Relaxed structures from a DFT study of a free-standing 1.79 nm thick (100) film of TaC (Fm-3m); 8 atomic layers

They can include metastable forms, forms that only their symmetry keeps from distorting, and reference structures, such as a clean host or a free molecule. Many lattices were held, and may come from another functional.

A film (8 C and 8 Ta atoms), relaxed in PBEsol:
16
Lattice="3.1587 0 0 0 3.1587 0 0 0 30.6" pbc="T T F"
C 0 0 7.475
Ta 1.579 1.579 7.664
C 1.579 1.579 9.742
Ta 0 0 9.776
C 0 0 11.979
Ta 1.579 1.579 11.962
Ta 0 0 14.215
C 1.579 1.579 14.17
C 0 0 16.43
Ta 1.579 1.579 16.385
Ta 0 0 18.638
C 1.579 1.579 18.621
Ta 1.579 1.579 20.824
C 0 0 20.858
Ta 0 0 22.936
C 1.579 1.579 23.125

A film (8 C and 8 Ta atoms), relaxed in r2SCAN:
16
Lattice="3.1587 0 0 0 3.1587 0 0 0 30.6" pbc="T T F"
C 0 0 7.406
Ta 1.579 1.579 7.601
Ta 0 0 9.722
C 1.579 1.579 9.692
Ta 1.579 1.579 11.928
C 0 0 11.952
Ta 0 0 14.212
C 1.579 1.579 14.156
C 0 0 16.444
Ta 1.579 1.579 16.388
C 1.579 1.579 18.648
Ta 0 0 18.672
C 0 0 20.908
Ta 1.579 1.579 20.878
Ta 0 0 22.999
C 1.579 1.579 23.194
